Computed values

compound  space group  theory  result
Sc2NiPdC  P4/mmm, #123  r2SCAN  interband contribution to ε2 at 0.5 eV 43; interband contribution to ε2 at 0.75 eV 27; interband contribution to ε2 at 1 eV 31; interband contribution to ε2 at 1.25 eV 27; interband contribution to ε2 at 1.5 eV 19; interband contribution to ε2 at 2 eV 15
Y3NiAl3Ge2  P-62m, #189  r2SCAN  interband contribution to ε2 at 3 eV 17; interband contribution to ε2 at 5 eV 8.4
Sc3PdZn3Ge2  P-62m, #189  r2SCAN  interband contribution to ε2 at 3 eV 18; interband contribution to ε2 at 5 eV 9.2
MoPd3  Pmmn  r2SCAN  interband contribution to ε2 at 0.5 eV 39; interband contribution to ε2 at 0.75 eV 42; interband contribution to ε2 at 1 eV 53; interband contribution to ε2 at 1.25 eV 56; interband contribution to ε2 at 1.5 eV 44; interband contribution to ε2 at 2 eV 43
PaSc2Os3  P-3m1, #164  r2SCAN  interband contribution to ε2 at 0.5 eV 12; interband contribution to ε2 at 0.75 eV 18; interband contribution to ε2 at 1 eV 25; interband contribution to ε2 at 1.25 eV 30; interband contribution to ε2 at 1.5 eV 29; interband contribution to ε2 at 2 eV 23
MgNbNi2Sn2  R3m  r2SCAN  interband contribution to ε2 at 0.5 eV 19; interband contribution to ε2 at 0.75 eV 15; interband contribution to ε2 at 1 eV 11; interband contribution to ε2 at 1.25 eV 20; interband contribution to ε2 at 1.5 eV 18; interband contribution to ε2 at 2 eV 18
Ni2CoS6  C2/m, #12  r2SCAN+rVV10  interband contribution to ε2 at 0.5 eV 13; interband contribution to ε2 at 0.75 eV 15; interband contribution to ε2 at 1 eV 19; interband contribution to ε2 at 1.25 eV 24; interband contribution to ε2 at 1.5 eV 19; interband contribution to ε2 at 2 eV 18
La5Au4In  P4/mmm, #123  r2SCAN  interband contribution to ε2 at 0.5 eV 73; interband contribution to ε2 at 0.75 eV 38; interband contribution to ε2 at 1 eV 28; interband contribution to ε2 at 1.25 eV 23; interband contribution to ε2 at 1.5 eV 19; interband contribution to ε2 at 2 eV 18